MgSiO3 (C2/m, No. 12), -1.5% (100) biaxial strain; DFT-LDA; lowest optical phonon at the zone centre (negative if imaginary): 149.6 cm⁻¹
ordered CdSe0.5Te0.5 (P3m1, No. 156), -1.6% (0001) biaxial strain; PBE+D3; lowest optical phonon at the zone centre (negative if imaginary): 16.87 cm⁻¹
MoTe2, free-standing 2D crystal; PET-OMAD-S (machine-learned potential); lowest optical phonon at the zone centre (negative if imaginary): 116.3 cm⁻¹
WMoTe4 (P-6m2), +1% biaxial strain in the (0001) plane; rev-vdW-DF2; lowest optical phonon at the zone centre (negative if imaginary): 24.41 cm⁻¹
KLaSn2Te6 (P4/mmm, No. 123); PET-OMAD-S (machine-learned potential); lowest optical phonon at the zone centre (negative if imaginary): -56.27 cm⁻¹
W2NbCN2 (Pm, No. 6); MACE-MPA-0 (machine-learned potential); lowest optical phonon at the zone centre (negative if imaginary): 69.03 cm⁻¹
Ba3CaSi8 (Cmmm); SevenNet-l3i5 (machine-learned potential); lowest optical phonon at the zone centre (negative if imaginary): -77.36 cm⁻¹
SiHfS4 (Cmmm); PET-OMAD-S (machine-learned potential); lowest optical phonon at the zone centre (negative if imaginary): -27.66 cm⁻¹